First-principles data

Q: What does LAK on r2SCAN geometries give for a Ga atom (neighbours O at 1.82, 1.85, 1.86 and 1.92 Å; nearest metal Zn at 2.86 Å; 4.12 Å from the defect) at an O vacancy (charge +1; the missing O was bonded to 2 In and 1 Ga; nearest metals In at 1.7 Å, Ga at 1.9 Å, In at 2.3 Å, Ga at 3.7 Å and Ga at 3.7 Å) in a-InGaZnO4 (remark: a learned potential made the glass; this form is never the stable one in HSE06)?
A: The s-orbital spin population in the atom's PAW sphere is 0.003 electrons, the p contribution to the atom's net spin in its projector augmented-wave (PAW) sphere is 0.004 electrons and the d-orbital spin population in the atom's PAW sphere is 0.001 electrons.